Computed values

Crystal  Functional  Result
Ag2BaGeS4 (100) [I-42m]/AlInN2 (110) [Pmc21] [wurtzite (10-10)] junction  r2SCAN+rVV10 with HSE06 band edges  valence offset (film less substrate) 1.31 eV; conduction offset (film less substrate) 0.425 eV
copper (111)/bixbyite-type indium oxide (110) interface  r2SCAN+rVV10 with HSE06 band edges  electron barrier 0.00858 eV